DFT results

YOI on arsenene by r²SCAN+rVV10 with HSE06 band edges → conduction band discontinuity ΔE<sub>c</sub> (positive if higher in YOI) 1.12 eV
SnS2 on MoTe2 by r²SCAN+rVV10 with HSE06 band edges (remark: unreliable, as it has next to no gap) → conduction band discontinuity ΔE<sub>c</sub> (positive if higher in SnS<sub>2</sub>) -1.16 eV
SrFI/SnSe<sub>2</sub> heterobilayer by r²SCAN+rVV10 with HSE06 band edges → conduction band discontinuity ΔE<sub>c</sub> (positive if higher in SrFI) 3.26 eV
MoSeTe on MoTeSe by r²SCAN+rVV10 with HSE06 band edges → conduction band discontinuity ΔE<sub>c</sub> (positive if higher in MoSeTe) 0.683 eV
Mo<sub>0.25</sub>W<sub>0.75</sub>Se<sub>2</sub>/MoSeS heterobilayer by r²SCAN+rVV10 with HSE06 band edges → conduction band discontinuity ΔE<sub>c</sub> (positive if higher in Mo<sub>0.25</sub>W<sub>0.75</sub>Se<sub>2</sub>) 0.731 eV
PtSeS/Mo<sub>0.5</sub>W<sub>0.5</sub>S<sub>2</sub> heterobilayer by r²SCAN+rVV10 with HSE06 band edges → conduction band discontinuity ΔE<sub>c</sub> (positive if higher in PtSeS) -0.589 eV
Bi<sub>2</sub>Te<sub>3</sub>/WSe<sub>2</sub> heterobilayer by r²SCAN+rVV10 with HSE06 band edges → conduction band discontinuity ΔE<sub>c</sub> (positive if higher in Bi<sub>2</sub>Te<sub>3</sub>) -1.46 eV
SiH/GeS heterobilayer by r²SCAN+rVV10 with HSE06 band edges → conduction band discontinuity ΔE<sub>c</sub> (positive if higher in SiH) 0.457 eV
MoSi<sub>2</sub>N<sub>4</sub>/GeS heterobilayer by r²SCAN+rVV10 with HSE06 band edges → conduction band discontinuity ΔE<sub>c</sub> (positive if higher in MoSi<sub>2</sub>N<sub>4</sub>) -0.500 eV
PdSe<sub>2</sub>/WSSe heterobilayer by r²SCAN+rVV10 with HSE06 band edges → conduction band discontinuity ΔE<sub>c</sub> (positive if higher in PdSe<sub>2</sub>) -0.357 eV
WSe<sub>2</sub>/MgPSe<sub>3</sub> heterobilayer by r²SCAN+rVV10 with HSE06 band edges → conduction band discontinuity ΔE<sub>c</sub> (positive if higher in WSe<sub>2</sub>) 0.0510 eV
GaS on In2Se3-tet by r²SCAN+rVV10 with HSE06 band edges → conduction band discontinuity ΔE<sub>c</sub> (positive if higher in GaS) 0.452 eV
PbO/MoS<sub>2</sub> heterobilayer by r²SCAN+rVV10 with HSE06 band edges → conduction band discontinuity ΔE<sub>c</sub> (positive if higher in PbO) 2.13 eV
LaOBr on WTeS by r²SCAN+rVV10 with HSE06 band edges → conduction band discontinuity ΔE<sub>c</sub> (positive if higher in LaOBr) 2.01 eV
MoSi2N4 on Bi2Se3 by r²SCAN+rVV10 with HSE06 band edges → conduction band discontinuity ΔE<sub>c</sub> (positive if higher in MoSi<sub>2</sub>N<sub>4</sub>) 1.82 eV
Mo0.5W0.5Te2 on HfSeS by r²SCAN+rVV10 with HSE06 band edges → conduction band discontinuity ΔE<sub>c</sub> (positive if higher in Mo<sub>0.5</sub>W<sub>0.5</sub>Te<sub>2</sub>) 1.02 eV
MoSTe on GaSe by r²SCAN+rVV10 with HSE06 band edges → conduction band discontinuity ΔE<sub>c</sub> (positive if higher in MoSTe) 0.0468 eV
CdBr<sub>2</sub>/HfS<sub>3</sub> heterobilayer by r²SCAN+rVV10 with HSE06 band edges → conduction band discontinuity ΔE<sub>c</sub> (positive if higher in CdBr<sub>2</sub>) 1.09 eV
Bi2Te3 on CdI2 by r²SCAN+rVV10 with HSE06 band edges → conduction band discontinuity ΔE<sub>c</sub> (positive if higher in Bi<sub>2</sub>Te<sub>3</sub>) -1.44 eV
GeH/antimonene heterobilayer by r²SCAN+rVV10 with HSE06 band edges → conduction band discontinuity ΔE<sub>c</sub> (positive if higher in GeH) 0.240 eV
WSSe/PtSTe heterobilayer by r²SCAN+rVV10 with HSE06 band edges → conduction band discontinuity ΔE<sub>c</sub> (positive if higher in WSSe) 0.417 eV
MgBr2 on MoTeSe by r²SCAN+rVV10 with HSE06 band edges → conduction band discontinuity ΔE<sub>c</sub> (positive if higher in MgBr<sub>2</sub>) 2.01 eV
LaOBr/BiOI heterobilayer by r²SCAN+rVV10 with HSE06 band edges → conduction band discontinuity ΔE<sub>c</sub> (positive if higher in LaOBr) 2.42 eV
BiOCl on WS2 by r²SCAN+rVV10 with HSE06 band edges → conduction band discontinuity ΔE<sub>c</sub> (positive if higher in BiOCl) -0.858 eV